First-principles data

Crystal, System, Method, Remark, Result
hydrolytic Si–N scission mediated by aqueous H3PO4 in a Si(OH)2F-NHSiH3 cluster representing silicon nitride, "1 M etchant, 3 more waters treated explicitly, associative channel, distinct from the lowest-lying path found", PBE0-D3(BJ)/SMD//B3LYP-D4, this method missed its lab check; ωB97M-V's Si-N barriers are far below those from measured etch rates, Gibbs energy of activation at 25 °C taken as the largest increase from the reactants or any preceding minimum 49.1 kJ mol⁻¹
Si–N bond cleavage by aqueous HF2⁻ in the silicon nitride cluster model SiF3-NHSiH3, "no further explicit waters, etchant at 1 mol/L, associative path", r2SCAN-D4/SMD//B3LYP-D4, "this method missed its lab check; with so few waters the separated reactants lie too high, so the etchant seems too reactive; ωB97M-V's Si-N barriers are far below those from measured etch rates", Gibbs energy of activation at 25 °C taken as the largest increase from the reactants or any preceding minimum 32.7 kJ mol⁻¹; decadic logarithm of the Eyring–Polanyi rate per bond in s⁻¹ at 25 °C with etchant at 1 mol dm⁻³ 7.1
the aqueous cleavage of the Si-Si bond of Si(SiH3)(OH)2-SiH3 (a cluster model of silicon) by HF2⁻ with NH4⁺, "3 further explicit waters, etchant at 1 mol/L, its parts already together, associative path", r2SCAN-D4/SMD//B3LYP-D4, this method missed its lab check, Gibbs energy of activation at 25 °C taken as the largest increase from the reactants or any preceding minimum 53.0 kJ mol⁻¹; decadic logarithm of the Eyring–Polanyi rate per bond in s⁻¹ at 25 °C with the pre-formed etchant complex at 1 mol dm⁻³ 3.5
the aqueous cleavage of the Si-Si bond of SiH2(OH)-SiH2BH3⁻ (a cluster model of boron-doped silicon) by OH⁻, "3 further explicit waters, etchant at 1 mol/L, an alternative to the lowest path found, associative path", LC-ωPBE-D3(BJ)/SMD//B3LYP-D4, this method missed its lab check; continuum solvation is poor at so high a charge, Gibbs energy of activation at 25 °C taken as the largest increase from the reactants or any preceding minimum 112.0 kJ mol⁻¹
the aqueous cleavage of the Si-Si bond of SiH2(OH)-SiH2OH (a cluster model of silicon) by OH⁻, "3 further explicit waters, etchant at 1 mol/L, an alternative to the lowest path found, associative path", ωB97M-V/C-PCM//B3LYP-D4, this method missed its lab check, Gibbs energy of activation at 25 °C taken as the largest increase from the reactants or any preceding minimum 49.0 kJ mol⁻¹
Si-N bond breaking by H3PO4(aq) in SiBN modeled as a Si(NH2)3-NHBH2 cluster, "3 extra explicit H2O, [etchant] = 1 M, associative pathway", ωB97M-V/SMD//B3LYP-D4, "this method missed its lab check; probably overstates the barrier, as another protonated group would leave first; ωB97M-V's Si-N barriers are far below those from measured etch rates", "Gibbs energy of activation at 25 °C taken as the largest increase from the reactants or any preceding minimum 99.4 kJ mol⁻¹; decadic logarithm of the Eyring–Polanyi rate per bond in s⁻¹ at 25 °C with etchant at 1 mol dm⁻³ -4.6; common logarithm of the per-bond second-order rate constant k2 in L mol⁻¹ s⁻¹ (Eyring theory, 25 °C, infinite dilution) 7.7"
Si-O bond breaking by HCl(aq) in SiO2 modeled as a Si(OH)3-OSiH3 cluster, "microsolvated by 3 additional H2O, c(preassociated etchant) = 1 mol/L, associative path", ωB97M-V/SMD//B3LYP-D4, this method missed its lab check, Gibbs energy of activation at 25 °C taken as the largest increase from the reactants or any preceding minimum 85.3 kJ mol⁻¹; decadic logarithm of the Eyring–Polanyi rate per bond in s⁻¹ at 25 °C with the pre-formed etchant complex at 1 mol dm⁻³ -2.1
the aqueous oxidation of the Ge-Si bond of Ge(SiH3)(OH)2-SiH3 (a cluster model of SiGe) by ClO⁻, "3 further explicit waters, etchant at 1 mol/L, multistep oxidation", PBE0-D3(BJ)/SMD//B3LYP-D4, this method missed its lab check; ωB97M-V's barriers for Ge and SiGe are far above those from measured etch rates, Gibbs energy of activation at 25 °C taken as the largest increase from the reactants or any preceding minimum 37.3 kJ mol⁻¹; decadic logarithm of the Eyring–Polanyi rate per bond in s⁻¹ at 25 °C with etchant at 1 mol dm⁻³ 6.3
aqueous oxidation of the Si-H bond of Si(OSiH3)3-H (a cluster model of silicon's native oxide) by HOCl, "3 additional explicit water molecules, 1 M etchant, stepwise oxidation", ωB97M-V/SMD//B3LYP-D4, this method missed its lab check, "Gibbs energy of activation at 25 °C taken as the largest increase from the reactants or any preceding minimum 123.8 kJ mol⁻¹; decadic logarithm of the Eyring–Polanyi rate per bond in s⁻¹ at 25 °C with etchant at 1 mol dm⁻³ -8.9; common logarithm of the per-bond second-order rate constant k2 in L mol⁻¹ s⁻¹ (Eyring theory, 25 °C, infinite dilution) -8.9"
the aqueous cleavage of the Si-C bond of Si(OH)3-CH2CH2SiH3 (a cluster model of SiC or SiCO) by water, "3 further explicit waters, in pure water, an alternative to the lowest path found, dissociative path", PBE0-D3(BJ)/SMD//B3LYP-D4, this method missed its lab check, Gibbs energy of activation at 25 °C taken as the largest increase from the reactants or any preceding minimum 196.3 kJ mol⁻¹
aqueous cleavage of the Ti-N bond of Ti(NH2)3-NHTi(NH2)3 (a cluster model of a nitrogen-rich nitride of Ti) by OH⁻, hydrolysis in 1 M etchant with 3 extra explicit solvent waters, PBE0-D3(BJ)/SMD//B3LYP-D4, "this method missed its lab check; the metal has fewer neighbors than in many solids, so may react far more easily than its film; the metal may hold too few waters; ωB97M-V's barriers on metals are below measured ones; forms with a further bridge, which can be much lower, were left out", Gibbs energy of activation at 25 °C taken as the largest increase from the reactants or any preceding minimum 24.8 kJ mol⁻¹; decadic logarithm of the Eyring–Polanyi rate per bond in s⁻¹ at 25 °C with etchant at 1 mol dm⁻³ 8.4
aqueous cleavage of the Si-O bond of Si(CH3)(OH)2-OSiH3 (a cluster model of a low-k organosilicate) by water (helped by NH4⁺), "1 M etchant, 3 more waters treated explicitly, associative channel, distinct from the lowest-lying path found", ωB97M-V/SMD//B3LYP-D4, this method missed its lab check, Gibbs energy of activation at 25 °C taken as the largest increase from the reactants or any preceding minimum 123.0 kJ mol⁻¹